* Li2ScInO4 (I-4m2): SevenNet-0 (machine-learned potential) modulus of rigidity (Hill average) 53.10 GPa, isotropic Young's modulus in the Voigt–Reuss–Hill (VRH) scheme 134.5 GPa, elastic constant C11 212.6 GPa, elastic constant C12 115.6 GPa, elastic constant C13 69.17 GPa, elastic constant C33 80.45 GPa
* Cd2HgS2Se (P3m1), (11-20) surface, 8.5 Å film: Stillinger-Weber (force field) surface energy σ 0.78 J m⁻²
* ordered Cd0.5Zn0.5Te (#156), Al_Cd center (site 3 of 3), on 1 of 9 sublattice sites: DFT (LDA) (remark: doubtful: it includes the strain energy of another functional's geometry) substitution energy 0.85 eV
* diamond cubic Si (Fd-3m), (111) surface, 9.4 Å film, hydrogen-capped: DFT-PBE valence band maximum below the vacuum level 4.87 eV
* Al1 B1 N2 (010) surface (#26), 5.0 Å thick: hybrid DFT (HSE06) computed electronic band gap 2.98 eV
* Cd2ZnS2Se (I-4m2): PET-OMat-S (machine-learned potential) cell volume per atom 25.2 Å3/atom
* Na2SiO3 (Cm), neutral Si vacancy, 36-atom cell: DFT-PBEsol (remark: doubtful: it relaxed to a cell whose proportions differ from the given one's by over 8%) computed widest DOS gap near the Fermi level EF 2.258 eV, computed E_LUMO − E_HOMO 0.795 eV
* As2 Nb3 P2 Ta1 (#8): r2SCAN+rVV10 DOS near EF (about ±0.4 eV) 0.232 states/eV per atom
* S1 Zn1, (10-10) surface slab, approximately 10 Å thick: HSE06@PBE EA 3.49 eV
* Co1 Ge2 Ir1 Mn2 (11-20) surface (#187), 4.1 Å thick: DFT-PBEsol average distance from each atom to its closest neighbor 2.482 Å, slab thickness between the outermost nuclei 2.442 Å, min. internuclear distance 2.442 Å
* Fe1 Li1 P1 (#129), S_P center, on 1 of 8 sublattice sites: DFT-PBE DOS near EF (about ±0.4 eV) 0.467 states/eV per atom
* HfTi2 (C2/m): DFT (LDA) cell length a 10.68 Å, lattice parameter b 2.978 Å, c-axis lattice parameter 6.882 Å, crystallographic density Dx 8.581 g/cm^3, average distance from each atom to its closest neighbor 2.811 Å, β angle of the conventional unit cell 104.1 deg
* Al1 N3 Sc2, (10-10) surface slab, ~8 Å slab cut parallel to {211} of the cubic parent structure, with Ga occupying the outermost Sc sites: hybrid DFT (HSE06) EA 4.88 eV
* ordered Si0.5Ge0.5O2 (100) surface (#65), 9.2 Å thick: DFT-PBE average distance from each atom to its closest neighbor 1.784 Å, slab thickness between the outermost nuclei 8.651 Å, min. internuclear distance 1.707 Å
* ordered HgS0.2Se0.8 (11-20) surface (#160), 6.5 Å thick: DFT (r2SCAN) (remark: doubtful: it includes the strain energy of another functional's geometry) surface energy σ 0.22 J m⁻²
* In2GaAs3 (P3m1), (11-20) surface, 6.3 Å film: DFT-PBEsol average distance from each atom to its closest neighbor 2.535 Å, slab thickness between the outermost nuclei 4.848 Å, min. internuclear distance 2.423 Å
* alpha-MgH2 (100) surface (#136), 20.1 Å thick: hybrid DFT (HSE06) valence band maximum below the vacuum level 6.80 eV
* Co2 Cu1 (#164), Zn_Co center, on 1 of 18 sublattice sites: DFT-PBEsol substitution energy 0.03 eV
* FeOCl (Pmmn), sheet, 1 layer: optB88-vdW (remark: not the ground state) E_form -1.17 eV atom⁻¹
* Mg2Cu3Si (P63/mmc), (10-10) surface, 8.6 Å film: DFT (r2SCAN) DOS near EF (about ±0.2 eV) 0.300 states/eV per atom
* Cd1 Hf1 O3 (#161), neutral Vac_Cd center, 70-atom simulation cell, with respect to the elemental phases: AM05 (remark: doubtful: it includes the strain energy of another functional's geometry) E_form 4.80 eV
* ordered GaSe0.5S0.5, 2D form: DFT-PBEsol average distance from each atom to its closest neighbor 2.387 Å, thickness t measured between outermost atomic centres 4.887 Å, cell length a 3.674 Å, lattice parameter b 19.05 Å, mean Ga–neighbor distance (4 nearest neighbors) 2.417 Å
* Mo5 W1 (#10): PET-OMat-S (machine-learned potential) E_form 0.00 eV atom⁻¹
* ordered Sc0.5Ga0.5N (11-20) surface (#156), 6.8 Å thick: DFT-PBE valence band maximum below the vacuum level 4.43 eV
* Mo5 N8 Ti3 (#25), H_N center (site 4 of 4), dopant: H, 6.25%: r2SCAN+rVV10 DOS near EF (about ±0.4 eV) 0.344 states/eV per atom
* β-Sn (001) surface, 6.3 Å thick: DFT-PBEsol (remark: doubtful) WF 4.10 eV [lab value: Sn (A5, I41/amd): work function = 4.31 eV (photoelectric)]
* nevskite (BiSe) (P-3m1), Sb substituting for Bi (site 1 of 3), 1 in 18: DFT (LDA) (remark: doubtful: it includes the strain energy of another functional's geometry) substitution energy 0.02 eV
* Si7Ge (P-43m): DFT-PBE cell volume per atom 20.8 Å3/atom
* ordered Ga0.5Al0.5N, (110) surface slab, ~10 Å slab cut parallel to {100} of the cubic parent structure, with Y occupying the outermost Al sites: HSE06@PBE EA 3.94 eV
* W3TaMo2B2P2 (Pm): DFT-PBEsol E_form -0.35 eV atom⁻¹
* WC-type MoN (11-20) surface, 8.5 Å thick: DFT-PBE (remark: doubtful: it includes the strain energy of another functional's geometry) surface energy σ 1.84 J m⁻²
* Hf1 N3 Zr2 (#71): DFT-PBE DOS near EF (about ±0.4 eV) 0.323 states/eV per atom, highest zone-center phonon frequency of the computed cell 499.4 cm^-1, Drude plasma energy ħω_p averaged over directions 7.915 eV, mean ρ0 × λ over crystal directions 7.681 10⁻¹⁶ Ω m², mixing energy relative to HfN and ZrN in the Fm-3m structure -5.255 meV/atom